First-principles data

Within r2SCAN, Ni4Ti2HfSb4 in I-42m, tetragonal is found to have an electric field gradient Vzz at Hf of -2.46 ×10²¹ V/m², an asymmetry parameter η of the Hf EFG tensor of 0.00, a Hf quadrupolar coupling magnitude of 200 MHz, a frequency of the uppermost Hf NQR line of 42.9 MHz, an electric field gradient Vzz at Ti of 0.20 ×10²¹ V/m² and an asymmetry parameter η of the Ti EFG tensor of 0.00. Cs3RbMn2Br9 in P-3m1 was studied in HSE06, where its theoretical Eg (one spin channel) equals 4.64 eV.